DFT results

Crystal  Symmetry  Case  Method  Enthalpy of formation [eV per atom]  experimental value
Pa$_{3}$Pt$_{2}$Cd$_{4}$  #189  -  r2SCAN meta-GGA  -0.40  -
BaCa$_{6}$O$_{7}$  #71  -  HSE06 hybrid DFT  -2.87  -
Mg$_{3}$N  #194  -  DFT (PBE)  -0.37  -
Na$_{4}$P$_{2}$O$_{7}$  #19  -  r2SCAN meta-GGA  -2.42  formation enthalpy = -760.8 kcal/mol (298 K)
MgC$_{2}$  #136  -  r2SCAN meta-GGA  0.31  formation enthalpy = 21 kcal/mol (298 K)
Zr$_{2}$MoTc  #225  -  r2SCAN meta-GGA  -0.13  -
La$_{2}$SnSe$_{4}$  #5  no spin  r2SCAN+rVV10  -1.78  -
PtTl$_{2}$  #140  -  DFT (PBEsol)  -0.08  -
CaMg$_{2}$Cd  #63  -  r2SCAN meta-GGA  -0.19  -
Ga$_{3}$AsS$_{2}$  #156  -  r2SCAN meta-GGA  -0.60  -
KSrP  #129  -  r2SCAN+rVV10  -0.87  -
Th4Ge3  R-3m  -  r2SCAN meta-GGA  -0.66  -
LaH$_{3}$  #225  -  r2SCAN meta-GGA  -0.68  -
BiBr  #12  -  r2SCAN+rVV10  -0.53  -
MgHfBi  P4/nmm  -  r2SCAN meta-GGA  -0.29  -
3R-ZrCl$_{2}$  -  -  vdW-DF-cx  -1.89  ZrCl2 (phase not stated): formation enthalpy = -120 kcal/mol (single crystal, 298.15 K)